Calculated properties

B2 VRu [Pm-3m] was studied in r2SCAN, where its incompressibility equals 250 GPa.
Cu2SrP2 [P4/nmm] was studied in r2SCAN, where its imaginary part of the interband dielectric function at 3 eV equals 11 and its imaginary part of the interband dielectric function at 5 eV equals 8.7.
Within r2SCAN, In3LaBa2 [Cmmm] is found to have a bare Drude plasma energy of 2.30 eV, a minimum Drude plasma frequency over polarization directions of 1.69 eV, an energy of the lowest plasmon mode of 9.73 eV, a plasmonic FOM (−Re ε/Im ε) at 633 nm of 0.43, a fraction of incident sunlight absorbed by an opaque specimen of 40 % and a visible light transmission (VLT) through a 10 nm film of 29 %.
Within r2SCAN, MoWTa2 [Fm-3m] is found to have an imaginary part of the interband dielectric function at 0.5 eV of 32, an imaginary part of the interband dielectric function at 0.75 eV of 27, an imaginary part of the interband dielectric function at 1 eV of 24, an imaginary part of the interband dielectric function at 1.25 eV of 25, an imaginary part of the interband dielectric function at 1.5 eV of 24 and an imaginary part of the interband dielectric function at 2 eV of 15.